Crystal  Space group  Case  Functional  Result
monoclinic AuAsTe  #12  (100) surface, 11.8 Å thin film  PBEsol  calculated band gap 0.00 eV
orthorhombic CaAg₂In₅  #71  -  LDA  density of states within about 0.4 eV of the Fermi level 0.325 states/eV per atom